Relaxed structures from a DFT study of these cases:
- an O vacancy with added H near the interface of Al2O3 on In-terminated InP(001)
- an O vacancy near the interface of Al2O3 on In-terminated InP(001)

They can include metastable forms and reference structures, such as a clean host or a free molecule. Learned potentials proposed many of the starting structures, and made any amorphous part.

A periodic cell (Al58H3In56O97P48, charge -1), relaxed in r2SCAN:
262
Lattice="11.8136 0 0 0 11.8136 0 0.3338 0.4991 31.6408" pbc="T T T"
In 6.507 5.685 0.038
In 0.502 0.139 0.089
O 7.882 10.842 0.1
In 9.025 3.045 0.182
In 2.783 3.296 0.22
In 11.529 6.299 0.198
In 6.068 0.061 0.4
In 8.926 9.231 0.906
In 2.943 9.121 1.039
P 4.521 4.764 1.527
P 7.405 1.792 1.689
P 10.295 4.663 1.708
P 1.537 1.736 1.818
P 1.362 7.434 1.848
P 7.312 7.5 1.766
P 10.633 10.797 1.851
P 4.56 10.687 2.037
In 5.887 3.293 3.138
In 8.954 0.328 3.196
In 11.825 3.219 3.197
In 3.068 6.087 3.208
In 8.845 6.118 3.261
In 0.036 9.135 3.313
In 2.968 0.362 3.388
In 5.973 9.021 3.362
P 4.522 1.821 4.734
P 10.343 1.81 4.727
P 1.535 4.66 4.672
P 7.36 4.672 4.72
P 10.347 7.617 4.703
P 7.488 10.607 4.668
P 4.403 7.621 4.755
P 1.534 10.594 4.773
In 5.982 0.266 6.162
In 11.818 0.289 6.174
In 2.983 3.23 6.214
In 8.861 3.241 6.218
In 5.924 6.167 6.212
In 11.873 6.162 6.159
In 8.909 9.128 6.192
In 2.982 9.133 6.259
P 1.483 1.758 7.646
P 10.365 4.723 7.643
P 7.396 7.679 7.642
P 10.358 10.625 7.649
P 7.407 1.747 7.675
P 4.439 4.714 7.675
P 1.48 7.652 7.671
P 4.476 10.64 7.651
In 2.961 0.289 9.128
In 5.922 3.24 9.144
In 11.816 3.229 9.142
In 8.891 6.214 9.118
In 11.814 9.149 9.14
In 5.927 9.153 9.143
In 8.888 0.275 9.154
In 2.967 6.188 9.151
P 4.424 1.777 10.582
P 10.345 1.76 10.621
P 1.461 4.735 10.59
P 7.399 4.753 10.572
P 4.447 7.669 10.595
P 10.332 7.69 10.605
P 1.46 10.646 10.587
P 7.399 10.621 10.605
In 2.919 9.135 12.033
In 5.926 0.321 12.057
In 11.797 0.271 12.138
In 2.941 3.259 12.054
In 8.858 3.278 12.067
In 5.954 6.229 12.099
In 11.815 6.219 12.091
In 8.847 9.141 12.114
P 4.443 10.593 13.427
P 1.469 1.814 13.518
P 7.338 1.855 13.509
P 4.429 4.751 13.498
P 10.321 4.756 13.534
P 1.444 7.723 13.548
P 7.409 7.672 13.635
P 10.268 10.62 13.591
In 2.965 0.24 14.869
In 8.819 0.411 15.012
In 5.825 3.276 15.037
In 11.778 3.283 15.027
In 2.967 6.238 14.961
In 5.894 9.234 15.021
In 8.895 6.157 15.135
In 11.709 9.102 15.106
P 1.351 10.786 16.307
P 4.442 1.639 16.402
P 1.613 4.685 16.403
P 10.387 1.74 16.454
P 4.494 7.661 16.487
P 7.195 10.876 16.459
P 7.355 4.646 16.584
P 10.332 7.57 16.703
In 2.777 9.157 17.513
In 8.822 9.458 17.724
In 2.798 2.823 17.889
In 6.296 6.514 17.937
In 8.862 3.047 17.97
In 0.383 6.144 18.04
In 11.909 0.343 18.265
In 5.996 0.644 18.255
O 1.332 7.92 18.465
O 10.326 10.725 18.483
O 7.31 8.125 18.615
O 7.815 1.485 19.06
O 4.617 3.15 19.152
H 9.664 4.001 19.196
O 2.465 10.108 19.379
O 3.455 5.861 19.669
O 8.145 10.316 19.71
O 4.41 0.502 19.771
O 0.574 4.76 19.826
Al 4.691 4.693 19.941
Al 1.162 8.88 19.928
Al 1.294 3.121 20.012
O 6.124 5.751 19.958
Al 6.876 9.158 20.005
H 11.058 2.054 20.089
O 5.239 9.683 20.06
Al 9.876 10.607 20.211
Al 3.853 10.675 20.328
O 11.589 9.805 20.548
Al 4.442 2.112 20.714
Al 8.036 1.367 20.848
O 11.746 7.284 20.785
O 11.471 2.467 20.883
O 6.301 2.05 21.117
Al 3.143 6.759 21.094
O 9.846 0.432 21.175
O 2.586 2.912 21.215
O 2.315 8.274 21.186
Al 0.408 5.704 21.297
Al 6.193 6.603 21.539
O 7.155 8.093 21.462
O 8.575 3.008 21.619
O 4.8 3.922 21.576
Al 10.969 8.565 21.781
O 9.474 9.682 21.783
Al 10.234 3.345 22.096
Al 6.673 3.589 22.091
O 2.087 5.632 22.07
O 3.101 10.621 22.051
O 7.491 11.929 22.094
Al 11.329 0.845 22.202
O 4.543 6.826 22.175
O 4.323 1.098 22.339
O 10.923 4.956 22.32
O 6.941 5.335 22.548
O 1.248 0.886 22.638
Al 3.064 4.074 22.55
Al 6.038 0.976 22.734
Al 8.375 8.524 22.746
Al 2.183 9.202 22.698
O 9.849 7.461 22.757
O 0.394 8.998 23.003
Al 8.983 11.308 23.021
Al 2.895 12.101 23.023
O 10.956 2.272 23.327
O 10.847 11.418 23.422
O 6.552 2.586 23.536
Al 10.264 6.031 23.657
O 1.598 3.725 23.767
O 4.123 4.716 23.854
Al 3.804 6.532 23.949
O 2.944 8.111 23.879
O 8.456 9.901 23.98
O 8.854 1.018 24.127
Al 1.194 2.035 24.051
O 7.548 7.606 24.097
Al 7.31 5.891 24.212
Al 11.864 10.237 24.216
O 8.978 5.095 24.406
O 1.858 10.384 24.424
O 2.838 1.279 24.544
O 6.188 12.139 24.519
O 11.717 6.319 24.632
Al 7.348 1.645 24.758
Al 1.177 5.071 24.898
O 5.231 6.716 24.964
Al 10.265 1.55 25.113
Al 2.44 8.961 25.348
O 12.064 1.394 25.395
Al 5.016 4.681 25.407
O 6.795 4.721 25.424
O 2.614 5.896 25.427
Al 8.131 8.853 25.374
O 10.969 9.518 25.537
O 6.317 9.485 25.629
O 9.428 7.512 25.791
Al 8.506 4.059 25.898
Al 11.369 7.723 25.919
O 10.204 3.249 25.953
Al 6.069 11.185 26.019
Al 3.726 1.436 26.08
O 4.601 3.024 26.126
Al 5.387 8.077 26.107
O 7.819 2.421 26.215
O 1.252 8.271 26.431
O 1.029 4.226 26.469
O 3.742 8.697 26.48
O 9.723 12.218 26.503
O 4.569 11.808 26.693
Al 0.753 0.944 27.007
O 8.558 9.647 26.964
Al 10.225 10.464 26.962
O 4.499 5.332 27.093
Al 11.39 3.553 27.249
Al 2.619 5.05 27.174
O 11.104 6.493 27.235
O 2.391 1.436 27.291
Al 9.339 6.587 27.282
O 6.554 7.408 27.31
O 12.073 11.145 27.27
O 8.677 4.976 27.443
O 6.927 12.022 27.38
Al 8.407 1.227 27.583
Al 2.598 8.036 27.83
Al 4.827 3.629 27.893
O 11.521 1.954 28.041
O 1.924 6.372 28.154
Al 7.64 8.787 28.316
O 3.082 3.758 28.394
Al 5.55 6.295 28.351
O 10.809 9.405 28.471
Al 5.386 12.122 28.505
O 4.891 2.032 28.575
Al 12.087 6.087 28.605
O 8.577 2.619 28.746
O 6.18 4.586 28.677
O 8.853 7.415 28.705
O 4.139 7.496 28.66
O 6.09 9.653 28.684
O 11.654 4.386 28.832
Al 0.413 10.345 28.81
Al 3.073 1.899 28.938
Al 7.907 4.205 28.924
O 1.998 9.489 28.907
O 9.211 12.06 29.023
O 3.689 11.914 29.308
Al 10.64 1.195 29.422
Al 5.175 8.533 29.642
Al 10.018 8.364 29.717
O 11.473 7.081 29.837
O 8.473 9.492 29.81
O 11.781 11.694 29.918
O 6.158 7.081 29.973
Al 3.032 10.492 29.996
Al 8.027 11.166 29.992
O 6.448 12.023 29.991
O 1.741 2.122 30.135
Al 0.573 3.461 30.186
O 8.16 4.804 30.616
O 10.912 2.455 30.732
O 4.182 9.382 30.765
H 4.293 2.936 30.881
O 1.294 4.721 31.182
O 2.124 10.859 31.444
O 10.397 8.436 31.463

A periodic cell (Al58H3In56O97P48, charge -1), relaxed in r2SCAN:
262
Lattice="11.8136 0 0 0 11.8136 0 0.3338 0.4991 31.6408" pbc="T T T"
In 6.511 5.696 0.029
In 0.523 0.136 0.089
O 7.885 10.837 0.111
In 9.031 3.045 0.166
In 2.79 3.299 0.221
In 11.534 6.301 0.19
In 6.074 0.065 0.404
In 8.941 9.233 0.908
In 2.959 9.117 1.038
P 4.522 4.785 1.52
P 7.408 1.806 1.683
P 10.293 4.671 1.699
P 1.538 1.748 1.821
P 1.363 7.444 1.846
P 7.312 7.514 1.759
P 10.639 10.814 1.846
P 4.559 10.699 2.038
In 5.892 3.316 3.124
In 8.96 0.349 3.187
In 11.827 3.239 3.189
In 3.072 6.106 3.204
In 8.848 6.135 3.247
In 0.045 9.156 3.304
In 2.972 0.381 3.385
In 5.981 9.04 3.356
P 10.342 1.838 4.723
P 4.524 1.851 4.722
P 1.532 4.687 4.666
P 7.357 4.701 4.711
P 10.342 7.648 4.687
P 7.488 10.637 4.66
P 4.402 7.649 4.75
P 1.532 10.623 4.769
In 5.984 0.304 6.146
In 11.87 6.202 6.138
In 11.822 0.325 6.167
In 2.988 3.263 6.2
In 8.861 3.278 6.206
In 5.926 6.2 6.203
In 2.984 9.169 6.25
In 8.912 9.162 6.179
P 1.485 1.8 7.638
P 10.356 4.777 7.627
P 7.393 7.723 7.631
P 4.472 10.689 7.637
P 10.354 10.665 7.639
P 7.399 1.793 7.662
P 4.435 4.753 7.665
P 1.468 7.697 7.655
In 2.968 0.34 9.121
In 8.884 0.325 9.131
In 5.92 3.286 9.135
In 11.82 3.294 9.111
In 2.955 6.234 9.125
In 8.886 6.265 9.109
In 5.926 9.209 9.12
In 11.814 9.198 9.13
P 4.426 1.83 10.586
P 10.335 1.838 10.576
P 1.457 4.79 10.579
P 7.387 4.812 10.565
P 4.425 7.733 10.556
P 10.329 7.744 10.601
P 1.453 10.706 10.576
P 7.388 10.685 10.586
In 2.936 3.319 12.046
In 8.858 3.337 12.044
In 2.92 9.195 12.014
In 5.937 0.384 12.063
In 11.796 0.376 12.086
In 5.914 6.297 12.058
In 11.812 6.274 12.082
In 8.838 9.21 12.088
P 4.436 10.654 13.415
P 1.456 1.887 13.513
P 7.354 1.929 13.513
P 4.415 4.821 13.49
P 10.33 4.795 13.528
P 1.447 7.784 13.536
P 10.23 10.768 13.523
P 7.361 7.749 13.579
In 2.968 0.316 14.851
In 5.841 3.365 15.024
In 8.814 6.194 15.028
In 2.95 6.279 14.975
In 5.887 9.307 15.017
In 11.727 9.303 14.963
In 8.83 0.514 15.059
In 11.771 3.327 15.06
P 1.356 10.877 16.308
P 4.416 1.757 16.364
P 10.148 7.851 16.442
P 7.113 11.024 16.444
P 10.44 1.775 16.543
P 1.571 4.754 16.477
P 4.501 7.706 16.48
P 7.397 4.686 16.587
In 11.994 6.542 17.475
In 2.8 9.238 17.471
In 8.717 9.641 17.727
In 6.315 6.549 17.919
In 2.746 2.759 17.975
In 8.926 3.098 18.058
In 5.937 0.85 18.275
In 11.949 0.334 18.406
O 1.326 7.965 18.372
O 10.302 10.776 18.515
O 7.329 8.158 18.6
O 7.816 1.541 19.075
O 4.642 3.069 19.17
H 9.641 4.173 19.23
O 2.479 10.091 19.367
H 1.752 4.947 19.688
O 3.3 5.673 19.738
O 8.108 10.346 19.734
O 4.397 0.474 19.78
O 6.018 5.777 19.922
Al 1.19 8.848 19.886
O 0.867 4.567 19.982
Al 4.671 4.618 19.957
Al 6.87 9.143 20.025
O 5.221 9.616 20.089
Al 1.186 2.732 20.188
Al 9.863 10.564 20.239
Al 3.863 10.641 20.34
O 11.591 9.709 20.494
Al 4.432 2.047 20.782
O 11.778 7.164 20.779
Al 8.052 1.313 20.868
O 11.482 2.402 21.035
O 6.298 1.992 21.144
Al 3.132 6.694 21.132
O 2.325 8.219 21.145
O 9.791 0.359 21.216
O 2.641 2.767 21.25
Al 0.432 5.62 21.381
O 7.162 8.044 21.449
Al 6.187 6.566 21.533
O 8.578 2.959 21.649
O 4.805 3.873 21.59
Al 10.983 8.468 21.74
O 9.49 9.564 21.725
O 3.086 10.569 22.035
Al 10.281 3.257 22.082
Al 6.717 3.525 22.111
O 7.479 11.879 22.122
Al 11.326 0.875 22.16
O 2.108 5.594 22.161
O 4.543 6.772 22.17
O 10.922 4.894 22.334
O 4.334 0.999 22.383
O 6.947 5.294 22.53
Al 3.077 3.989 22.58
O 1.246 0.828 22.666
O 9.86 7.39 22.748
Al 8.399 8.469 22.728
Al 2.179 9.148 22.667
Al 6.044 0.919 22.775
O 0.396 8.949 22.968
Al 8.995 11.307 23.028
Al 2.88 12.019 23.067
O 10.929 2.228 23.419
O 10.852 11.388 23.377
O 6.551 2.543 23.563
Al 10.262 5.97 23.661
O 1.604 3.664 23.778
O 4.132 4.656 23.87
O 2.937 8.062 23.856
O 8.49 9.858 23.945
Al 3.786 6.472 23.957
Al 1.175 1.977 24.067
O 7.553 7.573 24.086
O 8.844 0.967 24.168
Al 7.301 5.859 24.207
Al 11.86 10.208 24.166
O 8.968 5.066 24.422
O 1.869 10.351 24.383
O 2.835 1.229 24.571
O 11.719 6.271 24.628
O 6.188 12.105 24.56
Al 7.347 1.611 24.793
Al 1.179 5.023 24.897
O 5.232 6.683 24.944
Al 10.272 1.538 25.12
Al 2.443 8.928 25.32
O 12.068 1.362 25.431
Al 5.023 4.629 25.415
O 6.794 4.691 25.427
O 2.613 5.86 25.42
Al 8.144 8.832 25.351
O 10.988 9.501 25.516
O 6.331 9.459 25.618
O 9.439 7.497 25.78
Al 8.507 4.038 25.91
Al 11.373 7.699 25.901
O 10.203 3.232 25.985
Al 3.73 1.397 26.097
O 4.609 2.984 26.148
Al 5.395 8.048 26.081
Al 6.082 11.15 26.053
O 7.819 2.404 26.24
O 1.259 8.246 26.413
O 1.038 4.197 26.478
O 3.747 8.669 26.453
O 9.736 12.206 26.53
O 4.579 11.776 26.727
O 8.567 9.633 26.944
Al 10.242 10.447 26.945
Al 0.763 0.919 27.032
O 4.499 5.304 27.089
Al 2.62 5.025 27.177
O 11.106 6.48 27.231
O 2.401 1.41 27.315
Al 11.399 3.529 27.262
Al 9.341 6.577 27.274
O 6.552 7.389 27.299
O 12.087 11.118 27.276
O 8.668 4.972 27.447
O 6.94 12.004 27.405
Al 8.417 1.218 27.605
Al 2.601 8.018 27.812
Al 4.83 3.607 27.909
O 11.54 1.937 28.068
O 1.926 6.356 28.147
Al 5.549 6.281 28.341
Al 7.641 8.783 28.299
O 3.085 3.741 28.409
O 10.806 9.394 28.468
Al 5.389 12.102 28.519
O 4.899 2.016 28.604
Al 12.088 6.077 28.6
O 4.139 7.482 28.648
O 6.175 4.577 28.687
O 8.852 7.41 28.695
O 6.084 9.644 28.661
O 8.574 2.618 28.767
O 11.659 4.376 28.839
Al 0.415 10.323 28.815
Al 7.905 4.204 28.927
O 2.001 9.467 28.905
Al 3.081 1.88 28.954
O 9.214 12.063 29.054
O 3.691 11.899 29.328
Al 10.654 1.177 29.44
Al 5.175 8.524 29.625
Al 10.012 8.356 29.71
O 11.472 7.072 29.832
O 8.465 9.484 29.803
O 11.794 11.674 29.926
O 6.16 7.077 29.962
Al 3.03 10.471 29.996
Al 8.03 11.158 30.003
O 6.445 11.998 30.006
O 1.754 2.113 30.155
Al 0.582 3.453 30.189
O 8.163 4.814 30.617
O 10.925 2.446 30.744
O 4.188 9.365 30.761
H 4.312 2.928 30.907
O 1.3 4.719 31.183
O 2.126 10.841 31.447
O 10.4 8.437 31.455

A periodic cell (Al58H3In56O97P48, charge -1), relaxed in r2SCAN:
262
Lattice="11.8136 0 0 0 11.8136 0 0.3338 0.4991 31.6408" pbc="T T T"
In 6.485 5.762 0.001
In 0.543 0.163 0.086
In 9 3.085 0.143
O 7.903 10.851 0.129
In 2.786 3.344 0.229
In 11.52 6.326 0.166
In 6.082 0.055 0.445
In 8.947 9.245 0.942
In 2.959 9.101 0.998
P 4.542 4.793 1.529
P 7.427 1.808 1.689
P 10.299 4.675 1.686
P 1.567 1.749 1.82
P 1.372 7.431 1.833
P 7.323 7.512 1.774
P 10.67 10.807 1.856
P 4.558 10.661 2.041
In 5.905 3.303 3.135
In 8.979 0.332 3.196
In 11.827 3.223 3.184
In 3.074 6.09 3.214
In 8.858 6.111 3.256
In 0.064 9.13 3.315
In 2.982 0.354 3.394
In 5.982 9.013 3.378
P 4.552 1.807 4.731
P 10.374 1.799 4.735
P 1.553 4.64 4.671
P 7.387 4.66 4.728
P 10.374 7.601 4.701
P 7.517 10.594 4.667
P 4.425 7.6 4.772
P 1.562 10.579 4.786
In 6.008 0.244 6.165
In 11.843 0.268 6.189
In 3.003 3.204 6.215
In 8.884 3.22 6.229
In 0.08 6.138 6.163
In 5.947 6.142 6.229
In 8.933 9.105 6.195
In 3.007 9.111 6.276
P 1.523 1.72 7.664
P 7.441 1.71 7.684
P 4.466 4.674 7.685
P 10.401 4.688 7.657
P 1.514 7.612 7.681
P 7.435 7.645 7.657
P 4.518 10.604 7.664
P 10.389 10.588 7.66
In 3.006 0.245 9.149
In 8.927 6.171 9.138
In 11.848 9.104 9.15
In 8.917 0.231 9.17
In 5.943 3.188 9.153
In 11.845 3.183 9.158
In 2.996 6.142 9.169
In 5.964 9.11 9.164
P 4.474 1.719 10.618
P 10.387 1.699 10.641
P 1.507 4.669 10.611
P 7.438 4.684 10.576
P 4.495 7.606 10.615
P 10.383 7.636 10.627
P 1.51 10.584 10.598
P 7.432 10.578 10.633
In 5.976 0.272 12.116
In 2.97 3.183 12.092
In 8.872 3.195 12.083
In 5.992 6.138 12.112
In 11.858 6.144 12.111
In 2.973 9.077 12.052
In 8.9 9.098 12.125
In 11.856 0.207 12.153
P 4.503 4.631 13.533
P 10.356 4.659 13.532
P 4.458 10.556 13.473
P 1.507 1.738 13.569
P 7.405 1.775 13.596
P 1.535 7.617 13.561
P 7.462 7.595 13.614
P 10.328 10.566 13.609
In 3.05 6.115 14.989
In 5.947 9.155 14.979
In 2.975 11.98 14.975
In 8.962 0.387 15.108
In 5.83 3.135 15.14
In 11.735 3.152 15.07
In 8.911 6.045 15.106
In 11.816 9.038 15.065
P 1.649 4.539 16.375
P 1.32 10.72 16.403
P 7.324 10.723 16.42
P 4.596 7.576 16.476
P 4.521 1.463 16.596
P 7.406 4.572 16.63
P 10.476 7.396 16.617
P 10.534 1.602 16.655
In 2.868 9.082 17.439
In 8.969 9.193 17.546
In 2.476 2.5 17.837
In 6.425 6.511 17.947
In 8.979 2.999 18.053
In 0.504 5.983 18.063
H 5.08 2.817 18.407
O 1.455 7.779 18.364
In 6.271 12.009 18.483
O 9.985 10.641 18.633
O 7.431 8.159 18.678
In 0.223 11.608 18.931
O 7.813 1.549 19.165
O 4.586 3.151 19.172
H 9.627 4.103 19.24
O 2.438 10.063 19.276
O 3.402 5.824 19.634
O 0.575 4.648 19.823
Al 1.244 8.714 19.827
O 7.492 10.706 19.825
O 4.452 0.429 19.851
O 5.029 9.479 19.882
Al 4.664 4.734 19.964
O 6.102 5.763 19.959
Al 6.704 9.141 19.979
Al 1.088 2.936 20.13
Al 9.24 10.796 20.183
Al 3.78 10.613 20.288
O 11.805 9.751 20.408
O 11.78 7.216 20.651
Al 4.359 2.016 20.815
Al 7.934 1.48 20.96
O 11.414 2.445 21.003
Al 3.108 6.691 21.081
O 2.351 8.221 21.126
O 6.203 2.112 21.195
O 2.58 2.844 21.158
O 9.595 0.442 21.258
Al 0.369 5.642 21.26
O 9.373 9.478 21.34
O 7.032 8.136 21.444
Al 6.139 6.621 21.548
Al 10.967 8.583 21.537
O 4.713 3.949 21.563
O 8.496 3.083 21.714
O 2.042 5.585 22.041
O 3.052 10.598 21.987
Al 11.293 0.943 22.101
Al 10.236 3.345 22.069
Al 6.637 3.644 22.16
O 4.49 6.784 22.16
O 7.376 12.05 22.244
O 10.878 4.982 22.312
O 4.231 1.072 22.437
Al 3.023 4.053 22.531
O 6.878 5.389 22.583
Al 8.394 8.547 22.607
Al 2.119 9.176 22.592
O 1.203 0.885 22.675
O 9.873 7.507 22.654
Al 5.929 1.044 22.873
O 0.33 9.026 22.882
Al 8.908 11.554 23.111
Al 2.794 11.991 23.103
O 10.775 11.469 23.312
O 10.875 2.294 23.393
O 6.437 2.673 23.625
Al 10.226 6.097 23.617
O 1.591 3.722 23.759
O 2.895 8.12 23.807
O 8.541 9.956 23.796
O 4.101 4.707 23.859
Al 3.796 6.545 23.956
O 7.597 7.701 24.029
Al 1.168 2.037 24.061
Al 11.805 10.281 24.074
O 8.777 1.137 24.245
Al 7.206 6.019 24.247
O 1.841 10.436 24.294
O 8.926 5.224 24.43
O 6.118 0.428 24.641
O 2.79 1.235 24.606
O 11.702 6.365 24.588
O 5.298 6.821 24.845
Al 7.26 1.763 24.87
Al 1.159 5.112 24.857
Al 10.253 1.682 25.134
Al 2.434 9.017 25.253
Al 8.192 8.956 25.26
O 12.042 1.477 25.43
Al 5.019 4.55 25.365
O 6.766 4.768 25.422
O 2.596 5.956 25.375
O 10.989 9.61 25.471
O 6.369 9.572 25.561
O 9.461 7.614 25.741
Al 8.498 4.168 25.895
Al 11.378 7.791 25.856
O 10.193 3.358 25.976
Al 5.422 8.162 26.017
Al 3.713 1.396 26.114
O 4.629 2.962 26.137
Al 6.086 11.226 26.104
O 7.802 2.543 26.294
O 1.036 4.287 26.446
O 1.262 8.348 26.365
O 3.757 8.762 26.368
O 9.736 0.508 26.537
O 4.568 11.8 26.787
O 8.581 9.752 26.875
Al 10.259 10.553 26.917
Al 0.753 1.015 27.022
O 4.503 5.334 26.994
Al 2.623 5.103 27.133
O 11.116 6.571 27.194
Al 9.351 6.677 27.228
O 6.568 7.469 27.229
O 12.082 11.209 27.249
O 2.397 1.465 27.335
Al 11.402 3.631 27.251
O 8.664 5.083 27.436
O 6.944 12.114 27.426
Al 8.423 1.326 27.629
Al 2.613 8.105 27.743
Al 4.829 3.663 27.889
O 11.538 2.037 28.058
O 1.937 6.446 28.095
Al 7.659 8.887 28.236
Al 5.562 6.348 28.256
O 3.088 3.818 28.37
O 10.812 9.483 28.441
O 4.16 7.551 28.549
O 4.901 2.089 28.62
O 6.173 4.652 28.637
Al 12.101 6.174 28.564
O 8.86 7.512 28.642
O 6.079 9.715 28.586
Al 5.392 12.175 28.556
O 8.591 2.721 28.789
O 11.678 4.473 28.826
O 2.021 9.549 28.848
Al 0.43 10.4 28.782
Al 7.904 4.3 28.91
Al 3.082 1.958 28.967
O 9.224 12.164 29.072
Al 10.678 1.261 29.438
O 3.696 11.981 29.369
Al 5.185 8.582 29.556
Al 10.012 8.438 29.681
O 8.465 9.572 29.747
O 11.499 7.17 29.803
O 6.154 7.132 29.909
O 11.819 11.75 29.902
Al 3.037 10.525 29.977
Al 8.058 11.236 30.017
O 6.456 12.042 30.031
O 1.747 2.193 30.151
Al 0.579 3.534 30.186
O 8.147 4.889 30.607
O 10.929 2.524 30.735
O 4.195 9.399 30.709
H 4.284 3.01 30.859
O 1.302 4.786 31.19
O 10.358 8.458 31.433
O 2.116 10.843 31.429
